Calculated properties

crystal  case  method  remark  distance between Br and its nearest neighbor Te in the +1 charge state [angstrom]  off-center displacement of Br (charge state +1) [angstrom]  distance between Br and its nearest neighbor Te in the -1 charge state [angstrom]  off-center displacement of Br (charge state -1) [angstrom]  distance between Br and its nearest neighbor O in the -3 charge state [angstrom]  off-center displacement of Br (charge state -3) [angstrom]
paratellurite (tellurium dioxide)  Br_O  r²SCAN  this charge state isn't settled  2.60  0.30  2.62  0.31  2.82  0.40